formula & system & functional & remark & ¹¹⁵In isotropic hyperfine coupling constant [MHz] & principal ¹¹⁵In hyperfine coupling constant of least magnitude [MHz] & principal value of A(¹¹⁵In) with the second-largest magnitude [MHz] & principal value of A(¹¹⁵In) with the largest magnitude [MHz] \\
\hline
low-density a-InGaZnO4 (ρ = 4.75 g/cm³) & In atom (neighbours O at 2.07, 2.11 and 2.12 Å; nearest metal Ga at 2.96 Å; 1.72 Å from the defect) with the most spin in its sphere at an O vacancy with one H 4.1 Å away (charge 0; as H on metal; the missing O was bonded to 1 In and 2 Ga; the metals nearest to the vacant site are In at 1.7 Å, Ga at 2.3 Å, Zn at 2.3 Å, Zn at 3.8 Å and Ga at 3.8 Å) & r2SCAN & not checked against measurements; a learned potential made the glass; this method's Ga and In couplings were 30 to 70% too small in two measured radicals; the isotropic part lacks core polarization; this form is never the stable one in HSE06 & 5425 & 5328 & 5330 & 5618 \\
non-crystalline In–Ga–Zn oxide with [In]:[Ga]:[Zn] = 3:2:1 & In atom (neighbours O at 2.06, 2.16, 2.21, 2.29, 2.35, 2.40 and 2.48 Å; nearest metal Zn at 2.88 Å; 4.09 Å from the defect) at an O vacancy holding one H (charge 0; as H on metal; the missing O was bonded to 4 In; nearest metals In at 2.1 Å, In at 2.1 Å, In at 2.1 Å, In at 2.6 Å and In at 2.9 Å) & LAK on r²SCAN geometries & not checked against measurements; a learned potential made the glass; it may ionize in a larger cell; the isotropic part lacks core polarization; this form is never the stable one in HSE06 & 114 & 111 & 111 & 120 \\
non-crystalline In–Ga–Zn oxide with [In]:[Ga]:[Zn] = 2:3:1 & In atom (neighbours O at 2.11, 2.12, 2.14, 2.17 and 2.28 Å; nearest metal Ga at 3.11 Å; 4.2 Å from the defect) at an O vacancy with one H 2.3 Å away (charge 0; as H on metal; the missing O was bonded to 2 In and 1 Ga; the metals nearest to the vacant site are Ga at 1.7 Å, In at 1.8 Å, In at 2.5 Å, Ga at 2.9 Å and Zn at 3.1 Å) & LAK on r²SCAN geometries & not checked against measurements; a learned potential made the glass; the isotropic part lacks core polarization; this form is never the stable one in HSE06 & 58.1 & 56.0 & 56.3 & 62.0 \\
non-crystalline In–Ga–Zn oxide with [In]:[Ga]:[Zn] = 1:2:1 & In atom (neighbours O at 2.08, 2.10, 2.15, 2.20, 2.36 and 2.54 Å; nearest metal Ga at 3.06 Å; 4.1 Å from the defect) at an O vacancy holding one H (charge 0; as H on metal; the missing O was bonded to 1 In, 1 Ga and 1 Zn; nearest metals Zn at 1.7 Å, Ga at 2.0 Å, In at 2.6 Å, Ga at 3.1 Å and Ga at 3.3 Å) & HSE06 on r²SCAN geometries & not checked against measurements; a learned potential made the glass; it may ionize in a larger cell; this method's Ga and In couplings were 30 to 70% too small in two measured radicals; the isotropic part lacks core polarization; this form is never the stable one in HSE06 & 72.2 & 71.4 & 71.7 & 73.4 \\